DFT results

DFT (r2SCAN) run on amorphous In-Ga-Zn-O (In:Ga:Zn = 1:4:1), Zn atom (bonded to 4 O; 2.38 Å from the defect) at interstitial H (charge +1; as a hydroxyl; nearest metals Zn at 2.4 Å, Ga at 2.5 Å, Ga at 2.5 Å, In at 2.7 Å and In at 2.8 Å) (remark: such values missed their lab check; a learned potential made the glass) finished: quadrupole coupling C_Q of ⁶⁷Zn = -15.0 MHz, field-gradient asymmetry η = 0.43